Simulation summary

compound	space group	case	method	remark	result
interstitial H in amorphous In-Ga-Zn oxide (In:Ga:Zn = 1:1:2)	-	162-atom sample no. 1, Fermi level at the conduction band minimum, against ½H2	DD-PBE0	a learned potential made the glass; not checked against measurements; includes a lasting rearrangement of the glass	minimum E_form over sites (q = -1, hydroxyl next to 2 trapped electrons) -0.46 eV
a-InGaZnO4	-	O atom (neighbours Ga at 1.92 Å (which has 4 O), Ga at 1.94 Å (4 O), Zn at 1.99 Å (5 O), In at 2.28 Å (6 O); 2.47 Å from the defect) at an O vacancy (charge +2; the missing O was bonded to 2 In and 1 Ga; nearest metals Ga at 2.4 Å, In at 2.5 Å, In at 2.5 Å, Ga at 3.0 Å and Zn at 3.1 Å)	r²SCAN	not checked against measurements; a learned potential made the glass; without the cell's charged background, about 0.2 eV higher per unit of positive charge; with the core hole its sign may differ	initial-state O 1s core-level binding energy shift relative to the O average in the defect-free film 0.94 eV; initial-state ΔBE(O 1s) vs. the same atom without the defect 0.45 eV
α-cristobalite SiO2(101) surface with 4.9 single silanol groups per nm²	-	band of the torsion of CH3 bonded to N (3 modes per cell) at the reacting site before the step O-Hf(C5H5)(NMe2)2* → O-HfH(C5H5)(NMe2)* + MeN=CH2 (earlier: HfCp(NMe2)3 binds at O-H and loses NMe2 as HNMe2), 1.6 nm² surface cell	rev-vdW-DF2	such values missed their lab check in r2SCAN+rVV10; less sure, as it couples to atoms that were held	intensity-weighted band centre (harmonic) 312 cm⁻¹
the gas-phase dissociation MoCp(NH2)2 → MoCp(NH2) + NH2	-	-	ωB97M-V//ωB97X-D3(BJ)	not checked against measurements; a ground state's spin is unsure	0 K bond dissociation energy 3.18 eV
splitting of chemisorbed Rh(PF3) into a rhodium adatom and adsorbed PF3 on Rh(111)	-	-	RPBE//rev-vdW-DF2	this method puts whole depositions too far uphill	Δ_rE for separately adsorbed species 0.07 eV
Sr-doped wurtzite ZnO with Sr on 16.7% of cation sites	-	zero stress, single Zn40Sr8O48 SQS, homogeneous polarization switching via the nonpolar h-BN-like phase	HSE06 on r²SCAN+rVV10 geometries	-	calculated E_g (at the transition state) 2.83 eV
amorphous Ga-Zn oxide (Ga:Zn = 1:5)	-	Ga atom (bonded to 4 O; 3.80 Å from the defect) at an O vacancy (charge +2; the missing O was bonded to 4 Zn; nearest metals Zn at 2.4 Å, Zn at 2.5 Å, Zn at 2.5 Å, Zn at 2.7 Å and Zn at 3.6 Å)	r²SCAN	such values missed their lab check; a learned potential made the glass	gallium-71 quadrupolar coupling C_Q 30.0 MHz; asymmetry η_Q of the quadrupole coupling tensor 0.64
gas-phase reaction HfCp2Cl2 + B(OH)(OSiH3)2 → Hf(OB(OSiH3)2)Cp2Cl + HCl	-	second reactant: a molecular model of boron's hydroxyl; surface modeled: silica	transition-state theory with Eckart tunneling on ωB97M-V//ωB97X-D3(BJ)	not checked against measurements	log10 of the bimolecular rate constant in cm³/(molecule·s) at 100 °C (high-pressure limit) -20.1; log10 of the bimolecular rate constant in cm³/(molecule·s) at 200 °C (high-pressure limit) -19.4; log10 of the bimolecular rate constant in cm³/(molecule·s) at 300 °C (high-pressure limit) -19.0; log10 of the bimolecular rate constant in cm³/(molecule·s) at 400 °C (high-pressure limit) -18.6
beta-Si3N4	P63/m	interstitial Si, charge -1, spin 1/2, about Cs symmetry, nucleus: Si with 1 N at 2.08 Å and 1 Si at 2.28 Å, part of the defect and with the most spin	DD-PBE0 on HSE06 geometries	-	Voronoi atomic spin population ρ 0.649 electrons
the gas-phase reaction [BCl2(OtBu)]2 → 2 BCl2(OtBu)	-	-	r²SCAN-D4//PBE0-D3(BJ)	not checked against measurements	enthalpy change of dissociation at 298 K 36.4 kJ/mol
reaction 2 MoOF4(g) + 3 H2(g) → Mo(s) + MoO2F2(g) + 6 HF(g)	-	-	rev-vdW-DF2	this method missed its lab check, putting depositions too far uphill	reaction energy (electronic) 2.08 eV; Gibbs reaction energy at 200 °C, all gases at 1 bar each 0.91 eV; Gibbs reaction energy at 300 °C, all gases at 1 bar each 0.60 eV; Gibbs reaction energy at 400 °C, all gases at 1 bar each 0.28 eV
H-decorated O vacancy near the interface of amorphous Al2O3 on amorphous InGaZnO4	-	0.2 Å into the a-InGaZnO4 from interface 1	HSE06	one site in one model; not checked against measurements	E_bind of H (isolated-atom reference, positive = stable against loss of the atom), same charge +1 with and without the atom 3.47 eV